Computed values

DFT (PBEsol) gives polar orthorhombic (Pca21) Hf0.5Zr0.5O2 with Sr on 3.12% of the cation sites and compensating vacancies on 1.56% of the O sites ((001) film at -3% biaxial strain, one quasi-random Zr16Hf15SrO63 cell, uniform polarization reversal with the polar and spacer layers swapping roles) (remark: the same calculation in r2SCAN+rVV10 missed its lab check; real films switch at far lower fields) a forward intrinsic coercive field (maximum-slope estimate from the switching path) of 11.4 MV/cm and an ideal coercive field from the steepest point of the switching energy profile, backward of 9.8 MV/cm.
r2SCAN+rVV10 predicts that the reaction Zr(NMe2)4* → Zr vacancy + Zr(NMe2)4(g) at a top Zr atom (originally bonded to 6 F; already out on the surface, 6.4 Å from its lattice site) on surface-fluorinated monoclinic ZrO2(-111) (F coverage: 18.0 atoms/nm²) (in a rebuilt form of the surface, 1.33 nm² cell) (remark: not checked against measurements; includes a rearrangement of the surface; the surface has many rebuilt forms, and lower ones may exist; the surface is metastable, as it has a lower form) has an E_des(etch product) of 3.49 eV.
PBEsol at r2SCAN's lattice gives Ti on Hf's site next to interstitial H in HfO2 (Pca21) (charge +1, C1 symmetry) a H–O bond length at the defect of 0.998 Å and a H...O separation between the hydrogen of the defect and the closest acceptor it points towards of 1.748 Å.
r2SCAN+rVV10 predicts that EtOH adsorbed on Si(100)-(2×1), with one Br on each dimer atom (coverage 0.85 per nm², intact) has a surface distortion energy of 0.00 eV, an E_def(adsorbate) of 0.00 eV, an interaction energy (E_int) of the distorted fragments, adsorbate and surface of -0.31 eV and a nonlocal dispersion contribution to the adsorption energy of -0.16 eV.
DFT (r2SCAN) predicts that an H atom (of a hydroxyl; nearest O at 0.970 and 2.44 Å; its O has Ga at 1.89 Å (which has 4 O), In at 2.22 Å (6 O); H at 1.60 Å) at an O vacancy holding two H (charge +2; as one H on metal and a hydroxyl; the missing O was bonded to 1 In, 1 Ga and 1 Zn; nearest metals Zn at 1.9 Å, Ga at 1.9 Å, In at 2.3 Å, Ga at 3.3 Å and In at 3.7 Å) in amorphous In-Ga-Zn-O (In:Ga:Zn = 3:2:1) (remark: such values missed their lab check, which had only other elements; a learned potential made the glass) has a nuclear quadrupole coupling constant C_Q of ²H of 0.278 MHz and an EFG asymmetry parameter η of 0.08.
harmonic transition-state theory on r2SCAN+rVV10//rev-vdW-DF2 predicts that the reaction Zr(N(CH3)2)* + H* → Zr* + HN(CH3)2* on Al-terminated D023-ZrAl3(110) (remark: the same calculation in rev-vdW-DF2 missed its lab check on barriers) has a 200 °C forward rate constant per site at unit coverages, log10(k/s⁻¹) of -11.8, a 300 °C forward rate constant per site at unit coverages, log10(k/s⁻¹) of -7.6, a 400 °C forward rate constant per site at unit coverages, log10(k/s⁻¹) of -4.7 and a log10 of the site-normalized backward rate constant in s⁻¹ at unit coverages, 300 °C of -0.1.
HSE06 on r2SCAN geometries gives a Zn atom (bonded to 4 O; 3.99 Å from the defect) at an O vacancy with one H 2.6 Å away (charge -1; as H on metal; the missing O was bonded to 2 In and 1 Zn; the metals nearest to the vacant site are Zn at 1.7 Å, In at 1.7 Å, In at 1.9 Å, In at 3.2 Å and Zn at 3.7 Å) in amorphous In-Zn oxide (In:Zn = 1:2) (remark: such values missed their lab check; a learned potential made the glass; metals trap two of the electrons, and in HSE06 such forms are almost never as stable as charge +1) a zinc-67 quadrupolar coupling C_Q of 18.5 MHz.
optB88-vdW//rev-vdW-DF2 predicts that the reaction AlH3(N(CH3)3)* → AlH3* + N(CH3)3* on Al-terminated Al3Ta(110) precovered with 17.2 Al per nm² (1.4 nm² cell) (remark: the same calculation in rev-vdW-DF2 missed its lab check on clean surfaces' barriers) has a barrier height from the adsorbed reactant to the transition state of 0.76 eV, a saddle-point energy with respect to the gaseous reactant of 0.02 eV and a ΔE_a,app (covered − clean), with gas-phase reference states of 1.01 eV.